| compound | symmetry | case | functional | result |
|---|---|---|---|---|
| Sc5Hf3As8 | R-3m | - | N12 | density of states within about 0.4 eV of the Fermi level 0.349 states/eV per atom |
| TiVO4 | Pmc21 | - | LDA | density of states within about 0.4 eV of the Fermi level 0.492 states/eV per atom; spin polarisation near the Fermi level 59.01 %; largest spin moment on one atom 0.901 μB |
| ThBi | Pm-3m | - | HSEsol+SOC | density of states within about 0.4 eV of the Fermi level 0.804 states/eV per atom |
| Pt3O8 | R-3 | -1% (0001) biaxial strain | PBEsol | density of states within about 0.4 eV of the Fermi level 0.621 states/eV per atom; energy relative to the unstrained cell 2.150 meV/atom; mean in-plane stress, positive in tension -2.983 GPa |
| TiW2CrN4 | P3m1 | -2.4% (0001) biaxial strain | optPBE-vdW | density of states within about 0.4 eV of the Fermi level 0.507 states/eV per atom |
| NbMoSn2S8 | C2/m | - | r2SCAN | density of states within about 0.4 eV of the Fermi level 0.427 states/eV per atom |
| TaSe5 | Cmcm | (100) biaxial strain, ε∥ = +1%, ε⊥ = 0 | HSEsol | density of states within about 0.4 eV of the Fermi level 0.264 states/eV per atom |
| InSb | Pmna | +1.5% uniaxial strain parallel to [001] | LDA | density of states within about 0.4 eV of the Fermi level 0.529 states/eV per atom |
| Ag2CrO2 | P-3m1 | spins up-up-down | LDA | density of states within about 0.4 eV of the Fermi level 0.524 states/eV per atom; spin polarisation near the Fermi level 16.73 %; largest spin moment on one atom 2.071 μB |
| IrO2 | Pa-3 | at 5 GPa | r2SCAN | density of states within about 0.4 eV of the Fermi level 0.613 states/eV per atom |
| FeCo9Pt2 | P3m1 | - | LDA | density of states within about 0.4 eV of the Fermi level 1.160 states/eV per atom; spin polarisation near the Fermi level -32.46 %; largest spin moment on one atom 2.472 μB |
| AlCrRh4Ga2 | P4/mmm | - | PBEsol | density of states within about 0.4 eV of the Fermi level 0.554 states/eV per atom; largest spin moment on one atom 2.724 μB |
| Ti2Nb2CrN5 | R-3m | R-3m order with 14% unlike pairs | PBEsol | density of states within about 0.4 eV of the Fermi level 0.456 states/eV per atom; spin polarisation near the Fermi level 3.15 %; largest spin moment on one atom 1.917 μB; energy relative to the R-3m order with 29% unlike pairs 10.30 meV/atom |
| Ba3Sr3Pb2SbGe3 | C2 | - | WC | density of states within about 0.4 eV of the Fermi level 0.512 states/eV per atom |
| Hg6S2SeTe3 | C2/m | at the lattice parameters of Pb6S2SeTe3 | r2SCAN | density of states within about 0.4 eV of the Fermi level 0.514 states/eV per atom |
| NbRu3O8 | C2/m | +1% (001) biaxial strain | PBEsol | density of states within about 0.4 eV of the Fermi level 0.704 states/eV per atom; energy relative to the unstrained cell 1.276 meV/atom; mean in-plane stress, positive in tension 2.169 GPa |
| W2MoCo2Ni7 | C2/m | -4.5% (010) biaxial strain | PBEsol | density of states within about 0.4 eV of the Fermi level 1.001 states/eV per atom; energy relative to the unstrained cell 52.66 meV/atom; mean in-plane stress, positive in tension -10.55 GPa |
| Sc4PtAuAg6 | I4mm | - | HSE06 | density of states within about 0.4 eV of the Fermi level 0.341 states/eV per atom |
| HfZr2NbS8 | C222 | - | PBEsol | density of states within about 0.4 eV of the Fermi level 0.374 states/eV per atom |
| BaSrZn6In | P-3m1 | P-3m1 order with 100% unlike pairs | r2SCAN | density of states within about 0.4 eV of the Fermi level 0.453 states/eV per atom; energy relative to the P3m1 order 0.973 meV/atom |
| NbNiPt | Pma2 | - | PBEsol | density of states within about 0.4 eV of the Fermi level 1.217 states/eV per atom; spin polarisation near the Fermi level -0.20 %; largest spin moment on one atom 0.114 μB |
| Ba4Ir4Ga2SiGe | I4mm | - | r2SCAN | density of states within about 0.4 eV of the Fermi level 0.526 states/eV per atom |
| ordered Sn3.5Si2.5C | R3m | - | r2SCAN | density of states within about 0.4 eV of the Fermi level 0.153 states/eV per atom |
| Ni5Al6 | Immm | - | r2SCAN | density of states within about 0.4 eV of the Fermi level 0.391 states/eV per atom |